{"formula": "Ti₅Si(100) surface", "sg": "Cmmm", "case": "thickness t = 9.8 Å", "xc": "r2SCAN", "mean density of states in a window of roughly ±0.2 eV centred on EF [states/eV per atom]": 1.245}
{"formula": "In5N4P", "sg": "R3m", "case": "(11-20) surface, 3.6 Å film", "xc": "r2SCAN", "electron affinity (EA) [eV]": 4.03}
{"formula": "HgZn3Te4", "sg": "Cm", "xc": "PBEsol+D3(BJ)", "remark": "doubtful: it includes the strain energy of another functional's geometry", "formation energy from the elements [eV atom⁻¹]": -0.09}
{"formula": "monoclinic wolframite-type copper tungstate(010) surface", "case": "thickness t = 16.6 Å", "xc": "HSEsol", "remark": "not the ground state", "electron affinity (EA) [eV]": 6.51}
{"formula": "Zr₅Pb₃O", "sg": "P6₃/mcm", "case": "neutral missing Zr atom (17-fold site), supercell size: 36 atoms", "xc": "PBEsol", "mean density of states in a window of roughly ±0.4 eV centred on EF [states/eV per atom]": 0.553}
{"formula": "La₂Co₃RuGe₄", "sg": "P-4m2", "case": "neutral missing Co atom (site 2 of 3), supercell size: 30 atoms", "xc": "r2SCAN+rVV10", "mean density of states in a window of roughly ±0.4 eV centred on EF [states/eV per atom]": 0.583, "spin polarization near EF [%]": 6.86, "largest atomic spin magnetic moment [μB]": 0.936}
{"formula": "BiSb₃S₆", "sg": "P2₁/m", "case": "Zn-on-Sb substitution (site 1 of 3), site fraction 1/12", "xc": "BEEF-vdW", "remark": "doubtful: it includes the strain energy of another functional's geometry", "substitutional energy [eV]": -0.09}
{"formula": "Ga₂GeBi", "sg": "I-42d", "case": "neutral missing Ge atom, supercell size: 32 atoms", "xc": "PBEsol", "mean density of states in a window of roughly ±0.4 eV centred on EF [states/eV per atom]": 0.514}
{"formula": "Ti₂TaAl₉", "sg": "P-1", "case": "Zn-on-Al substitution (site 3 of 4), site fraction 1/18", "xc": "r2SCAN", "mean density of states in a window of roughly ±0.4 eV centred on EF [states/eV per atom]": 0.367}
{"formula": "Zr4CoPd", "sg": "P4/mcc", "xc": "HSE12", "mean density of states in a window of roughly ±0.4 eV centred on EF [states/eV per atom]": 0.709}
{"formula": "CsKCdSn", "sg": "Amm2", "case": "neutral missing K atom, supercell size: 32 atoms", "xc": "r2SCAN", "net spin magnetization integrated over the cell [μB]": 1, "largest atomic spin magnetic moment [μB]": 0.083}
{"formula": "CrPd₈(110) surface", "sg": "I4/mmm", "case": "thickness t = 11.6 Å", "xc": "r2SCAN", "remark": "not the ground state", "work function Φ [eV]": 4.94}
{"formula": "Sc5AgSe6S2", "sg": "R3m", "xc": "N12", "orientationally averaged effective hole mass (harmonic average) [m₀]": 1.673, "formation energy referenced to the F-43m phases of Sc₅AgS₈ and Sc₅AgSe₈ [meV atom⁻¹]": 3.263}
{"formula": "ScAgZrSe₄", "sg": "Imma", "case": "N-on-Se substitution (next to 1 Ag, 2 Sc and 1 Zr), site fraction 1/32", "xc": "HSE06", "remark": "doubtful: the k-mesh, or the interpolation on it, may be too coarse", "calculated widest gap in the density of states around EF [eV]": 1.009}
{"formula": "InGa₇P₈", "sg": "Amm2", "case": "N-on-P substitution (site 3 of 4), site fraction 1/16", "xc": "PBEsol", "calculated widest gap in the density of states around EF [eV]": 0.329, "calculated energy of the lowest unoccupied state relative to the highest occupied state [eV]": 0.329}
{"formula": "ScAuSn(10-10) surface", "sg": "P6₃mc", "case": "thickness t = 15.7 Å", "xc": "GAM", "remark": "doubtful: it includes the strain energy of another functional's geometry", "specific surface energy [J m⁻²]": 0.85}
{"formula": "zircon-type LuCrO₄(110) surface", "case": "thickness t = 4.9 Å", "xc": "PBEsol", "net magnetic moment μ [Bohr magnetons per atom]": 0.17}
{"formula": "platinum(311) surface", "case": "thickness t = 3.5 Å", "xc": "BEEF-vdW", "mean density of states in a window of roughly ±0.2 eV centred on EF [states/eV per atom]": 2.041}
{"formula": "PdSe2", "sg": "Pa-3", "case": "Zn substituting for Pd, 1 in 8", "xc": "PBEsol", "substitutional energy [eV]": 0.16}
{"formula": "YRhAu₂(100) surface", "sg": "I-4m2", "case": "thickness t = 12.5 Å", "xc": "PBEsol", "mean density of states in a window of roughly ±0.2 eV centred on EF [states/eV per atom]": 0.435}
{"formula": "Zn₄S₃Te(11-20) surface", "sg": "R3m", "case": "thickness t = 3.9 Å", "xc": "HSE12s+SOC", "calculated E_gap [eV]": 3.75}
{"formula": "BaGaP₂O₈", "sg": "C2/m", "case": "S-on-P substitution, site fraction 1/8", "xc": "r2SCAN", "cell length a [Å]": 8.114, "lattice parameter b [Å]": 5.167, "lattice parameter c [Å]": 7.773, "mean dopant–neighbour distance over the 4 closest atoms [Å]": 1.479, "change in average atomic volume [%]": -0.112}
{"formula": "CsLiSeO4", "sg": "F-43m", "xc": "LDA", "mean high-frequency relative permittivity": 2.415, "isotropically averaged refractive index n(λ → ∞)": 1.554, "birefringence n∥ − n⊥ relative to the optic axis": 0.000}
{"formula": "Ta₃Mo(010) surface", "sg": "Immm", "case": "thickness t = 9.2 Å", "xc": "PET-OMat-S (machine-learned potential)", "specific surface energy [J m⁻²]": 2.44}
{"formula": "Ti₂NiAl", "sg": "P4/mmm", "case": "neutral H interstitial, 32-atom supercell, elemental reference states", "xc": "mBEEF", "remark": "doubtful: it includes the strain energy of another functional's geometry", "formation enthalpy [eV]": -0.23}
{"formula": "MgVN2", "sg": "R-3m", "case": "(11-20) surface, 7.2 Å film", "xc": "r2SCAN+D3(BJ)-ATM", "mean density of states in a window of roughly ±0.2 eV centred on EF [states/eV per atom]": 0.212, "spin polarization near EF [%]": 65.45, "largest atomic spin magnetic moment [μB]": 0.898}
{"formula": "MnPt₂Cu₆", "sg": "C2/m", "xc": "SevenNet-0 (machine-learned potential)", "remark": "not the ground state", "bulk modulus [GPa]": 118}
{"formula": "SnMoSe₄", "case": "Cl-on-Se substitution (next to 2 Mo and 1 Sn) in a sheet, site fraction 1/24", "xc": "r2SCAN", "cell length a [Å]": 3.508, "lattice parameter b [Å]": 6.564, "distance between the outermost atomic planes [Å]": 4.089, "relative variation of the area per atom [%]": 1.396}
{"formula": "CaYAuAg(110) surface", "sg": "F-43m", "case": "thickness t = 10.1 Å", "xc": "HSE06", "remark": "doubtful: it includes the strain energy of another functional's geometry", "specific surface energy [J m⁻²]": 0.79}
{"formula": "aluminum thiophosphate", "sg": "C2/m", "xc": "r2SCAN+D4", "orientationally averaged effective hole mass (harmonic average) [m₀]": 1.155}
{"formula": "NbMoN2", "sg": "P63/mmc", "case": "(11-20) surface, 4.3 Å film", "xc": "r2SCAN", "work function Φ [eV]": 3.80}
{"formula": "Cs₂NbBr₂I₄(110) surface", "sg": "C2/m", "case": "thickness t = 6.8 Å", "xc": "r2SCAN", "mean density of states in a window of roughly ±0.2 eV centred on EF [states/eV per atom]": 1.178}